Calculations on wurtzite Al0.67Sc0.33N with Ca on 4.17% of the cation sites and O on 4.17% of the anion sites (stress-free, one quasi-random Al30Sc16Ca2N46O2 cell) with r2SCAN+rVV10 yield a mean Born effective charge of N (perpendicular to c) of -2.77 e, a mean Born effective charge of N (along c) of -2.93 e, a mean Born effective charge of O (perpendicular to c) of -2.30 e and a mean Born effective charge of O (along c) of -2.54 e. Calculations on Gd-doped wurtzite Al0.83Sc0.17N with Gd on 16.7% of cation sites (zero stress, one Al32Sc8Gd8N48 special quasirandom structure (SQS)) with r2SCAN+rVV10 yield a mean Born effective charge of N (perpendicular to c) of -2.80 e and a mean Born effective charge of N (along c) of -2.93 e. With r2SCAN+rVV10, we obtain for Li-Nb co-doped wurtzite GaN with 4.17% Li and 4.17% Nb on the cation sites (zero stress, one Ga44Li2Nb2N48 special quasirandom structure (SQS)) a mean Born effective charge of N (perpendicular to c) of -2.65 e and a mean Born effective charge of N (along c) of -2.80 e. Calculations on wurtzite AlN with Ca on 8.33% of the cation sites and Zr on 8.33% of the cation sites ((0001) film at -2% biaxial strain, one quasi-random Al40Ca4Zr4N48 cell) with r2SCAN+rVV10 yield a mean Born effective charge of N (perpendicular to c) of -2.65 e and a mean Born effective charge of N (along c) of -2.79 e. With r2SCAN+rVV10, we obtain for Ga-Gd co-doped wurtzite AlN with 16.7% Ga and 16.7% Gd on the cation sites (zero stress, one Al32Ga8Gd8N48 special quasirandom structure (SQS)) a mean Born effective charge of N (perpendicular to c) of -2.71 e and a mean Born effective charge of N (along c) of -2.83 e. Calculations on Ca-Ti co-doped wurtzite AlN with 16.7% Ca and 16.7% Ti on the cation sites ((0001) film, in-plane biaxial strain +3%, a single quasi-random Al32Ca8Ti8N48 configuration) with r2SCAN+rVV10 yield a mean Born effective charge of N (perpendicular to c) of -2.71 e and a mean Born effective charge of N (along c) of -2.89 e. Calculations on Li-Si co-doped wurtzite GaN with 12.5% Li and 25% Si on the cation sites (zero stress, one Ga30Si12Li6N48 special quasirandom structure (SQS)) with r2SCAN+rVV10 yield a mean Born effective charge of N (perpendicular to c) of -2.56 e and a mean Born effective charge of N (along c) of -2.66 e. With r2SCAN+rVV10, we obtain for Ga-doped wurtzite Al0.67Sc0.33N with Ga on 8.33% of cation sites ((0001) film, in-plane biaxial strain -1%, a single quasi-random Al28Sc16Ga4N48 configuration) a mean Born effective charge of N (perpendicular to c) of -2.76 e and a mean Born effective charge of N (along c) of -2.90 e. Calculations on Ca-Ta co-doped wurtzite GaN with 33.3% Ca and 16.7% Ta on the cation sites (zero stress, one Ga24Ca16Ta8N48 special quasirandom structure (SQS)) with r2SCAN+rVV10 yield a mean Born effective charge of N (perpendicular to c) of -2.77 e and a mean Born effective charge of N (along c) of -2.80 e. With r2SCAN+rVV10, we obtain for Ca-Hf co-doped wurtzite AlN with 16.7% Ca and 16.7% Hf on the cation sites ((0001) film, in-plane biaxial strain -1%, a single quasi-random Al32Ca8Hf8N48 configuration) a mean Born effective charge of N (perpendicular to c) of -2.70 e and a mean Born effective charge of N (along c) of -2.82 e. Calculations on wz-Al0.67Sc0.33N with Ge and compensating vacancies on 12.5% and 4.17% of the cation lattice sites, respectively (zero stress, one Al24Sc16Ge6N48 special quasirandom structure (SQS)) with r2SCAN+rVV10 yield a mean Born effective charge of N (perpendicular to c) of -2.74 e and a mean Born effective charge of N (along c) of -2.90 e. Calculations on Gd-doped wurtzite Ga0.75Sc0.25N with Gd on 8.33% of cation sites (zero stress, one Ga32Sc12Gd4N48 special quasirandom structure (SQS)) with r2SCAN+rVV10 yield a mean Born effective charge of N (perpendicular to c) of -2.84 e and a mean Born effective charge of N (along c) of -2.99 e. With r2SCAN+rVV10, we obtain for Gd-doped wurtzite Al0.67Sc0.33N with Gd on 12.5% of cation sites (zero stress, one Al26Sc16Gd6N48 special quasirandom structure (SQS)) a mean Born effective charge of N (perpendicular to c) of -2.87 e and a mean Born effective charge of N (along c) of -3.03 e. With r2SCAN+rVV10, we obtain for Mg-Ta co-doped wurtzite AlN with 25% Mg and 12.5% Ta on the cation sites ((0001) film, in-plane biaxial strain +3%, a single quasi-random Al30Mg12Ta6N48 configuration) a mean Born effective charge of N (perpendicular to c) of -2.58 e and a mean Born effective charge of N (along c) of -2.87 e. Calculations on In-doped wurtzite Ga0.75Sc0.25N with In on 4.17% of cation sites (zero stress, one Ga34Sc12In2N48 special quasirandom structure (SQS)) with r2SCAN+rVV10 yield a mean Born effective charge of N (perpendicular to c) of -2.78 e and a mean Born effective charge of N (along c) of -2.92 e. Calculations on Mg-V co-doped wurtzite AlN with 8.33% Mg and 4.17% V on the cation sites (zero stress, one Al42Mg4V2N48 special quasirandom structure (SQS)) with r2SCAN+rVV10 yield a mean Born effective charge of N (perpendicular to c) of -2.53 e and a mean Born effective charge of N (along c) of -2.70 e. With r2SCAN+rVV10, we obtain for Gd-doped wurtzite Al0.67Sc0.33N with Gd on 8.33% of cation sites (zero stress, one Al28Sc16Gd4N48 special quasirandom structure (SQS)) a mean Born effective charge of N (perpendicular to c) of -2.83 e and a mean Born effective charge of N (along c) of -2.98 e. Calculations on wurtzite GaN with Mg on 8.33% of the cation sites and Zr on 8.33% of the cation sites (stress-free, one quasi-random Ga40Mg4Zr4N48 cell) with r2SCAN+rVV10 yield a mean Born effective charge of N (perpendicular to c) of -2.69 e and a mean Born effective charge of N (along c) of -2.86 e. With r2SCAN+rVV10, we obtain for Mg-Si co-doped wurtzite AlN with 25% Mg and 25% Si on the cation sites (zero stress, one Al24Mg12Si12N48 special quasirandom structure (SQS)) a mean Born effective charge of N (perpendicular to c) of -2.51 e and a mean Born effective charge of N (along c) of -2.64 e. With r2SCAN+rVV10, we obtain for wurtzite AlN with Li on 4.17% of the cation sites and Hf on 8.33% of the cation sites (stress-free, one quasi-random Al42Hf4Li2N48 cell) a mean Born effective charge of N (perpendicular to c) of -2.58 e and a mean Born effective charge of N (along c) of -2.75 e. Calculations on Zn-Si co-doped wurtzite GaN with 8.33% Zn and 8.33% Si on the cation sites ((0001) film, in-plane biaxial strain -2%, a single quasi-random Ga40Zn4Si4N48 configuration) with r2SCAN+rVV10 yield a mean Born effective charge of N (perpendicular to c) of -2.60 e and a mean Born effective charge of N (along c) of -2.76 e. Calculations on wurtzite AlN with Ga on 4.17% of the cation sites and La on 4.17% of the cation sites (stress-free, one quasi-random Al44Ga2La2N48 cell) with r2SCAN+rVV10 yield a mean Born effective charge of N (perpendicular to c) of -2.61 e and a mean Born effective charge of N (along c) of -2.75 e. With r2SCAN+rVV10, we obtain for Mg-Si co-doped wurtzite AlN with 16.7% Mg and 16.7% Si on the cation sites ((0001) film, in-plane biaxial strain +1%, a single quasi-random Al32Mg8Si8N48 configuration) a mean Born effective charge of N (perpendicular to c) of -2.52 e and a mean Born effective charge of N (along c) of -2.67 e. Calculations on In-Y co-doped wurtzite AlN with 12.5% In and 12.5% Y on the cation sites (zero stress, one Al36In6Y6N48 special quasirandom structure (SQS)) with r2SCAN+rVV10 yield a mean Born effective charge of N (perpendicular to c) of -2.67 e and a mean Born effective charge of N (along c) of -2.82 e.